First-principles data

ErPt2 (210) surface (space group Fd-3m, No. 227)
functional: r²SCAN
surface energy: 1.65 J/m^2

NaReN2 (space group P63/mmc), temperature: 300
functional: r²SCAN
c-axis lattice thermal conductivity at 300 K from the Boltzmann transport equation with r2SCAN: 8.95 W/m·K

Ga (space group C2/c)
functional: phonons alone in r2SCAN, at 300 K
remark: relaxed again into space group Cmcm
electronic mean free path ℓ at T = 300 K from r²SCAN, with any spin–orbit coupling correction included: 8.0 nm
phonon-limited electrical resistivity at 300 K (r2SCAN, including any spin-orbit correction): 9.76 μΩ-cm

TlBiS4 (space group Pcca, No. 54), temperature: 900, bands: hse06, carriers: electrons, doping: 19
functional: AMSET without the carriers' screening of phonons (r2SCAN's bands fitted to HSE06's, with spin-orbit coupling)
n-type carrier mobility at 900 K computed with AMSET: 12 cm²/Vs
μe (AMSET, 900 K, second-best axis): 12 cm²/Vs
polar optical phonon (POP) fraction of intrinsic electron scattering at 900 K: 97 %
electron POP scattering rate at 900 K (undoped crystal): 306.0 per ps
μe (n = 10¹⁹ cm⁻³, 900 K, AMSET): 11 cm²/Vs
electron conductivity σn at 900 K (10¹⁹ electrons/cm³, AMSET): 19 S/cm

Ag4Sn (space group I4/m)
functional: r2SCAN+rVV10
crystal density: 10.10 g/cc
formation energy with respect to competing phases: 11 meV per atom
E_coh per atom: 3.22 eV/atom
D(EF): 0.25 per eV per atom
experimental value: Ag4Sn (Mg type (hP2), P63/mmc): density 10 g/cm³

LiNi2As (space group Fm-3m, No. 225)
functional: r²SCAN
crystal density: 7.42 g/cc
formation energy with respect to competing phases: 120 meV per atom
E_coh per atom: 3.75 eV/atom
D(EF): 0.59 per eV per atom

Sr7Al6HfO18 (space group R-3, No. 148)
functional: DD-RSH-CAM with spin-orbit coupling
calculated band gap Eg: 7.09 eV

Ca2TiTa2N5 (space group R3m, No. 160)
functional: r2SCAN, for the best-conducting or the mean polarisation
lowest plasmon energy for the electric field along the most conductive direction or averaged over directions: 2.38 eV